Q: What does HSE give for a complex of lanthanum on the hafnium site and tungsten on the hafnium site in monoclinic HfO2 (P2_1/c, monoclinic) (charge 0, spin 1/2, about C1 symmetry, nucleus: La with 7 O at 2.25 to 2.44 Å, part of the defect, 3.36 Å from the atom with the most spin) (remark: hardly checked against measurements for such a metal; the isotropic part lacks core polarization)?
A: The smallest-magnitude principal value of the ¹³⁹La hyperfine tensor is 12.4 MHz, the intermediate-magnitude principal value of the HFC tensor A(¹³⁹La) is 13.0 MHz and the largest-magnitude principal value of the ¹³⁹La hyperfine tensor is 16.8 MHz.

Q: What does HSE give for a complex of hafnium on the lanthanum site and nitrogen on the oxygen site in hexagonal La2O3 (charge +1, spin 1/2, on the O site with 6 La at a mean 2.73 Å, about C1 symmetry, nucleus: La with 7 O at 2.35 to 2.85 Å, 4.83 Å from the atom with the most spin) (remark: this charge is never the stable one; the isotropic part lacks core polarization)?
A: The smallest-magnitude principal value of the ¹³⁹La hyperfine tensor is 7.87 MHz, the intermediate-magnitude principal value of the HFC tensor A(¹³⁹La) is 8.09 MHz and the largest-magnitude principal value of the ¹³⁹La hyperfine tensor is 12.6 MHz.